1. fully H-passivated, Si-terminated 4H-SiC(0001), one H per top Si, recoil ejection of C from the surface, one run with a 19.69 eV kick on the C atom 2.10 Å under the highest atom, 4-fold C-Si bonded to the surface, 25° from the outward normal at a random open azimuth, 0.98 nm² surface cell at 0 K: r²SCAN molecular dynamics restoring force on C at 35.49 fs 1.86 eV/Å, restoring force on C at 47.46 fs 0.68 eV/Å, restoring force on C at 60.97 fs 0.56 eV/Å, restoring force on C at 77.66 fs 0.07 eV/Å